DFT results

- Tl4SiO4 (P42/n, No. 86): DFT-r2SCAN calculated band gap 2.32 eV
- CsAsO2 (P21, No. 4): DFT-HSE06 calculated band gap 4.52 eV
- AgI2 (P21/c): r2SCAN+rVV10 calculated band gap 1.10 eV
- In2Te2Se (Cc, No. 9): DFT-r2SCAN calculated band gap 1.36 eV